First-principles data

According to PBEsol (partly with r2SCAN force constants) + T-matrix, an oxygen interstitial (O_i) in zinc-blende Ge0.5Si0.5 (modeled as ordered, uncharged defect) (remark: not checked against measurements; from a small supercell, whose images affect the defect strongly; the real, disordered material conducts heat much less well; rough, as an atom is too loosely held to be harmonic) has a first (lowest) phonon-scattering resonance frequency, from phase shifts, whether sharp or broad of 0.83 THz. At the HSE06-D3//r2SCAN+rVV10 level, SiH3(NMe2) adsorbed on AlN(0001), with OH on three in four of the top Al atoms and H2O on the rest (molecularly adsorbed at 1.00 per nm²) (remark: not checked against measurements; the slab has an unscreened polarization field; the surface is metastable, as it has a lower form; at best metastable, as a reacted form is lower in r2SCAN+rVV10) shows an adsorption energy, negative when adsorption is favourable of -0.58 eV.